AgZn2InS4 (silver zinc indium sulfide) in I-42m, tetragonal
functional: r2SCAN
electron density of states mass: 0.18 m_e
effective density of conduction states at 300 K: 1.9e+18 per cm³
distance to the next conduction band: 1.98 eV
hole mass: 0.85 m_e
hole density of states mass: 1.9 m_e
effective density of valence states at 300 K: 6.7e+19 per cm³